With r²SCAN, we obtain for Ga on Al's site next to Zn on Al's site in wurtzite AlN in P63mc (charge -1, atom: Ga with 4 N at 1.91 to 1.96 Å, part of the defect) a QTAIM atomic charge of Ga in the ground state of 1.60 e.
Calculations on one Ga adatom on free-standing monolayer 1H-MoS₂ with three vacant S columns around one ring (where it lands) with r²SCAN+rVV10 yield an electrons lost by Ga according to Bader charge analysis of 0.14 e, a site-projected moment of Ga (Hirshfeld scheme) of 0.47 Bohr magnetons, a net magnetic moment (spin) of 1 Bohr magnetons and a minimum Ga–Mo distance of 2.62 angstrom.
Calculations on O-site Te (Te_O) in β-gallium(III) oxide in C2/m (charge +2, on the O site with 3 Ga at 1.84 to 1.94 Å, atom: Ga with 5 O at 1.91 to 2.15 Å and 1 Te at 2.53 Å, 2.5 Å from the defect) with r²SCAN yield a QTAIM atomic charge of Ga in the ground state of 1.81 e and a change in Ga Bader charge relative to the perfect crystal of -0.19 e.
With r²SCAN, we obtain for a C–Sn defect pair (C_As–Sn_Ga) in zinc-blende gallium(III) arsenide in F4̄3m (charge 0) a 3-atom average of the Ga net atomic charge (Bader) at 2.6 Å from the defect center of 0.81 e, a 3-atom average of the As net atomic charge (Bader) at 3.3 Å from the defect center of -0.68 e, a 5-atom average of the As net atomic charge (Bader) at 4.0 Å from the defect center of -0.68 e, a 3-atom average of the As net atomic charge (Bader) at 4.8 Å from the defect center of -0.67 e, a 3-atom average of the Ga net atomic charge (Bader) at 5.3 Å from the defect center of 0.67 e and a 2-atom average of the Ga net atomic charge (Bader) at 5.6 Å from the defect center of 0.66 e.
Calculations on a Ga–La defect pair (Ga_Hf–La_Hf) in HZO (HfZrO₄) in Pc (polar orthorhombic phase, Hf and Zr in alternate (001) planes, charge -2, atom: Ga with 5 O at 1.91 to 2.29 Å, part of the defect) with r²SCAN yield a QTAIM atomic charge of Ga in the ground state of 1.96 e.
With r²SCAN on r²SCAN+rVV10 geometries, we obtain for a surface Ga atom (bonded to 2 As, and to O of the adsorbate; 1.1 Å below the adsorbate-free surface's top heavy atom) beside reacted O3 (split into O2 (on As and Ga) and O (on As and Ga)) on In₀.₅Ga₀.₅As(110) (clean surface) (coverage 0.69 per nm²) (remark: the alloy is an ordered stand-in; other products may be lower) an atoms-in-molecules (AIM) charge on Ga in the ground state of 0.88 e and a final-state Bader charge of Ga, including the core-hole charge of 0.85 e.
With r²SCAN, we obtain for a Cd–Ga defect pair (Cd_Ga–Gaᵢ) in alpha-gallium(III) nitride (charge 0) an atoms-in-molecules (AIM) charge of one gallium atom 1.4 Å from the defect's center of 0.81 e, a 2-atom average of the N net atomic charge (Bader) at 1.7 Å from the defect center of -1.61 e, an atoms-in-molecules (AIM) charge of one nitrogen atom 2.7 Å from the defect's center of -1.65 e, a 2-atom average of the Ga net atomic charge (Bader) at 2.7 Å from the defect center of 1.58 e, a 2-atom average of the Ga net atomic charge (Bader) at 2.8 Å from the defect center of 1.60 e and an atoms-in-molecules (AIM) charge of one nitrogen atom 2.9 Å from the defect's center of -1.60 e.
Calculations on Ga diffusing by the vacancy mechanism in ruthenium monosilicide (RuSi) in Pm3̄m (on Ru's site, paired with a vacancy of Ru) with r²SCAN yield a Q_Bader(Ga), lowest-energy state of 0.35 e, a μ(Ga) in the lowest-energy state of 0 Bohr magnetons, a defect relaxation volume in the ground state of -1.1 Å^3, a d_min(Ga-Si) in the lowest-energy configuration of 2.54 angstrom and a d_min(Ga-Ru) in the lowest-energy configuration of 2.75 angstrom.
Calculations on a Ga atom (in a molecule with no bond to the surface; bonded to C) of intact adsorbed GaMe on (101) surface of α-cristobalite SiO₂ with a single-silanol density of 4.9 nm⁻² (coverage 0.61 per nm²) with r²SCAN on r²SCAN+rVV10 geometries (remark: at best metastable, as a reacted form is lower) yield an atoms-in-molecules (AIM) charge on Ga in the ground state of 0.59 e, a final-state Bader charge of Ga, including the core-hole charge of 1.15 e and an increase in the adsorbate's Bader electron population with the core hole (an overestimate of the charge transfer) of 0.23.
With r²SCAN, we obtain for an Ga atom inserted into amorphous Al₃O₃N (charge +1, mean over cells' lowest sites) (remark: a learned potential made the glass) an electrons lost by Ga according to Bader charge analysis of 0.65 e and a net magnetic moment (spin) of 0.0 Bohr magnetons.
With r²SCAN on r²SCAN+rVV10 geometries, we obtain for a Ga atom (in C2H5Ga; bonded to C, and to 3 O of the surface) of the adsorbed product of the step O-H* + O-GaEt2* → (O)2GaEt* + C2H6 (earlier: GaEt3 binds at O-H and loses Et as C2H6) on hydroxylated α-Al2O3(0001), with 15.3 bridging OH per nm² (coverage 0.73 per nm²) (remark: the product may have lower forms) an atoms-in-molecules (AIM) charge on Ga in the ground state of 1.71 e, a final-state Bader charge of Ga, including the core-hole charge of 2.07 e and an increase in the adsorbate's Bader electron population with the core hole (an overestimate of the charge transfer) of 0.37.
With r²SCAN, we obtain for Ga diffusing by the vacancy mechanism in cobalt disilicide (CoSi₂) in Fm3̄m (on Si's site, paired with a vacancy of Si) (remark: a structure wasn't relaxed in its final electronic state) a Bader charge on Ga at the saddle point of 0.40 e, a Ga magnetic moment at the saddle point of 0 Bohr magnetons, a saddle-point relaxation volume of 1.6 Å^3, a closest Ga-Co contact in the saddle-point configuration of 2.40 angstrom and a closest Ga-Si contact in the saddle-point configuration of 2.57 angstrom.